First-principles data

monoclinic Pt5Sn(100) slab [C2/m, #12], film thickness 16.7 Å | HISS | work function 5.0 eV
Hf3Pd2NiGaAl2, slab model of the (010) surface, t_film ≈ 12 Å, surface ∥ parent {10-10}_hex, Au replacing the outermost Pd | DFT-HSE06 | work function 4.3 eV
trigonal Zr3VIn2C2(11-20) slab [P3m1, #156], film thickness 6.5 Å | DFT-HSE06 | work function 3.2 eV
TiNbMo4Ru2 [R-3m], (11-20) surface, 6.6 Å film | r2SCAN+D3(BJ)-ATM | work function 4.6 eV
ZrTiSe2Te2, As_Te defect (site 4 of 4) in a sheet, substitution level 1/12 | HISS | work function 5.6 eV
monoclinic Sc3SiSe(001) slab [P2_1/m, #11], film thickness 15.1 Å | HSE12 | work function 3.1 eV
orthorhombic Ca3Mg2In3(010) slab [Immm, #71], film thickness 7.4 Å | DFT-PBEsol | work function 3.3 eV
U2RuC2 [I4/mmm], (001) surface, 12.3 Å film | DFT-r2SCAN (remark: doubtful) | work function 3.4 eV
TiGa2, slab model of the (001) surface, thickness ≈ 12 Å, Ge substituted for the outermost Ga | DFT-r2SCAN | work function 4.0 eV
Mn3Ga2Al2, (100) film, about 8 Å thick (on the ordered crystal's own axes) | vdW-DF-cx | work function 4.5 eV
tetragonal BSi2P(110) slab [I-42d, #122], film thickness 5.3 Å | DFT (LDA) | work function 5.0 eV
MgHfZrAg, slab model of the (110) surface, thickness ≈ 9 Å, Zn substituted for the outermost Ag | DFT-PBEsol | work function 3.8 eV
orthorhombic VNi3(100) slab [Pmmn, #59], film thickness 8.1 Å | DFT-PBEsol | work function 5.1 eV
orthorhombic Mg2Ir3Zn3(010) slab [Amm2, #38], film thickness 5.9 Å | DFT-PBEsol | work function 4.8 eV
orthorhombic Ir2Ni(100) slab [Immm, #71], film thickness 12.1 Å | DFT-r2SCAN | work function 5.0 eV
Hf2TaS3Te3, free-standing 2D crystal | DFT-r2SCAN (remark: doubtful) | work function 4.7 eV
tetragonal La5AgZn4(110) slab [P4/mmm, #123], film thickness 5.3 Å | DFT-r2SCAN (remark: doubtful: the cells may differ in a second way, such as a distortion that only some of them made, so their differences needn't come from the stated change) | work function 2.8 eV
rhombohedral V2Ru3Ge2(11-20) slab [R3m, #160], film thickness 4.1 Å | DFT-r2SCAN | work function 4.5 eV
tetragonal CaMg4Pd2(001) slab [P4_2/mnm, #136], film thickness 6.6 Å | DFT-HSE06 | work function 3.6 eV
tetragonal Ba2Y2Bi2S(100) slab [I4/mmm, #139], film thickness 5.2 Å | rev-vdW-DF2 | work function 2.5 eV
tetragonal Ti5S4(110) slab [I4/m, #87], film thickness 19.7 Å | DFT-HSE06 | work function 3.5 eV
tetragonal ZrAu2(100) slab [I4/mmm, #139], film thickness 5.3 Å | DFT (LDA) | work function 4.1 eV
MgSc4Ag [P4/mmm], (110) surface, 9.2 Å film | HSE12 | work function 3.0 eV
Ag4Cu [P4/mmm], (101) surface, 8.4 Å film | DFT-r2SCAN | work function 4.2 eV
hexagonal Sc3PtZn3Si2(10-10) slab [P-62m, #189], film thickness 16.9 Å | r2SCAN+SOC | work function 3.4 eV
tetragonal Y8Ti(100) slab [I4/mmm, #139], film thickness 10.4 Å | DFT-HSE06 | work function 3.1 eV
tetragonal Sr3CaZn2(110) slab [P4mm, #99], film thickness 10.9 Å | DFT-r2SCAN | work function 2.7 eV
MnFe2Pt2Ni [P4/mmm], (110) surface, 3.8 Å film | DFT-r2SCAN (remark: not the ground state; doubtful) | work function 4.8 eV
orthorhombic YZr2Ga(010) slab [Cmcm, #63], film thickness 10.3 Å | DFT-HSE06 | work function 3.1 eV
Y2Al [Pnma], (001) surface, 4.7 Å film | DFT-PBEsol | work function 3.2 eV
hexagonal Ag5Se(10-10) slab [P-62m, #189], film thickness 8.7 Å | AM05 (remark: doubtful) | work function 4.2 eV
tetragonal Ga2SbS4(100) slab [I4/m, #87], film thickness 14.4 Å | rev-vdW-DF2 | work function 5.7 eV